iodine-doped CdTe (F-43m) with a dopant concentration of 2.3×10²⁰ atoms/cm³ (1.56% of the tellurium replaced), periodic array of neutral dopants, at the undoped r2SCAN+rVV10 lattice, no spin-orbit coupling by TASK on r²SCAN geometries (remark: the same calculation in HSE06 missed its lab check) → calculated band gap change of the undoped host at the same electron concentration in a jellium background -0.016 eV, optical gap widening in a charged cell of the undoped host with as many extra electrons and a uniform positive background 0.718 eV, electron optical mass in the jellium-doped pure host at equal carrier density 0.296 mₑ, Drude plasma frequency of the pristine host with the same electron concentration and a uniform compensating background 1.02 eV
fluorine-doped anatase TiO2 (I41/amd), 3.12% O-site substitution, 1.8×10²¹ cm⁻³, periodic array of neutral dopants, at the undoped r2SCAN lattice, no spin-orbit coupling by HSE06 on r²SCAN geometries (remark: this method missed its lab check) → calculated band gap change of the undoped host at the same electron concentration in a jellium background -0.060 eV, electron optical mass in the jellium-doped pure host at equal carrier density 0.952 mₑ, Drude plasma frequency of the pristine host with the same electron concentration and a uniform compensating background 1.63 eV
F-doped Zn2SnO4 (P4122), 3.12% F_O, 1.5×10²¹ cm⁻³, periodic array of neutral dopants, site beside 3 Zn and 1 Sn, at the undoped r2SCAN lattice, site symmetry 1, no spin-orbit coupling by HSE06 on r²SCAN geometries (remark: this method missed its lab check; another form is close in energy, and other methods may prefer it) → calculated band gap change of the undoped host at the same electron concentration in a jellium background -0.165 eV, optical gap widening in a charged cell of the undoped host with as many extra electrons and a uniform positive background 1.274 eV, electron optical mass in the jellium-doped pure host at equal carrier density 0.440 mₑ, Drude plasma frequency of the pristine host with the same electron concentration and a uniform compensating background 2.20 eV
In2O3 (Ia-3) doped with iodine to 9.5×10²⁰ cm⁻³ (2.08% of the oxygen sites), periodic array of neutral dopants, at the undoped r2SCAN lattice, no spin-orbit coupling by r2SCAN meta-GGA (remark: the same calculation in HSE06 missed its lab check) → calculated band gap change of the undoped host at the same electron concentration in a jellium background -0.020 eV, optical gap widening in a charged cell of the undoped host with as many extra electrons and a uniform positive background 1.206 eV, electron optical mass in the jellium-doped pure host at equal carrier density 0.388 mₑ, Drude plasma frequency of the pristine host with the same electron concentration and a uniform compensating background 1.84 eV
Cd-substituted GaSb (F-43m, Ga-site dopant fraction 6.25%, dopant concentration 1.1×10²¹ cm⁻³), periodic array of neutral dopants, at the undoped r2SCAN+rVV10 lattice, no spin-orbit coupling by TASK on r²SCAN geometries (remark: the same calculation in HSE06 missed its lab check) → calculated change in Eg on adding as many holes to the undoped host in jellium 0.002 eV, absorption-edge blueshift for the pristine host with as many holes and a uniform compensating background 0.732 eV, hole optical effective mass (undoped host, same hole concentration, jellium background) 0.336 mₑ, unscreened intraband plasma energy ħω_p of the undoped host cell charged with an equal number of holes in jellium 2.12 eV
Si3Ge (space group P-4m2) in which As replaces 1.04% of the Si atoms (3.8×10²⁰ cm⁻³), ordered alloy, periodic array of neutral dopants, site beside 2 Si and 2 Ge, at the undoped r2SCAN lattice, site symmetry mm2, no spin-orbit coupling by LAK on r²SCAN geometries (remark: the same calculation in HSE06 missed its lab check; another form is close in energy, and other methods may prefer it) → calculated band gap change of the undoped host at the same electron concentration in a jellium background 0.003 eV
zirconium-doped α-Ga2O3 (R-3c), 3.12% Ga-site substitution, 1.3×10²¹ cm⁻³, periodic array of neutral dopants, at the undoped r2SCAN lattice, no spin-orbit coupling by HSE06 on r²SCAN geometries (remark: this method missed its lab check) → calculated band gap change of the undoped host at the same electron concentration in a jellium background -0.138 eV, electron optical mass in the jellium-doped pure host at equal carrier density 0.411 mₑ, Drude plasma frequency of the pristine host with the same electron concentration and a uniform compensating background 2.08 eV
F-doped Zn2SnO4 (P4122), 6.25% F_O, 3.1×10²¹ cm⁻³, periodic array of neutral dopants, site beside 3 Zn and 1 Sn, at the undoped r2SCAN lattice, site symmetry 1, no spin-orbit coupling by HSE06 on r²SCAN geometries (remark: this method missed its lab check; another form is close in energy, and other methods may prefer it) → calculated band gap change of the undoped host at the same electron concentration in a jellium background -0.291 eV, optical gap widening in a charged cell of the undoped host with as many extra electrons and a uniform positive background 1.766 eV, electron optical mass in the jellium-doped pure host at equal carrier density 0.539 mₑ, Drude plasma frequency of the pristine host with the same electron concentration and a uniform compensating background 2.81 eV